Calculated properties

harmonic transition-state theory on RPBE//rev-vdW-DF2 gives BH$_3$(ads) → BH$_2$(ads) + H(ads) on Mo(110) at a (CH$_3$)$_3$CN precoverage of 1.7 nm⁻² (simulation cell of 1.75 nm² in the surface plane) (remark: any barrier to entering the layer is left out) a log10 of the unblocked reaction probability per gas-surface encounter at 300 °C (no blocking by the layer) of 0.0. harmonic transition-state theory on optB88-vdW//rev-vdW-DF2 gives the dissociation of adsorbed O$_2$ into 2 O adatoms on Ru(0001) with C$_2$H$_5$ preadsorbed at 2.9 nm⁻² (simulation cell of 1.02 nm² in the surface plane) (remark: the same calculation in rev-vdW-DF2 missed its lab check on clean surfaces' barriers; the layer rearranges into a higher form than its reference, and a lower one may exist; the search may have missed a lower arrangement of the layer; any barrier to entering the layer is left out; no saddle, as the path falls straight to the products) a log10 of the unblocked reaction probability per gas-surface encounter at 300 °C (no blocking by the layer) of 0.0.